compound  symmetry  case  functional  remark  result
monoclinic ordered Ge0.25Si0.75O2  C2/m  uniaxial [001] strain of -1%  DFT (PBE)  -  calculated energy band gap 3.8 eV
monoclinic Na6BiSbO8  P2  -  DFT (PBE)  doubtful  hole effective mass (harmonic mean over directions) 3.692 m_e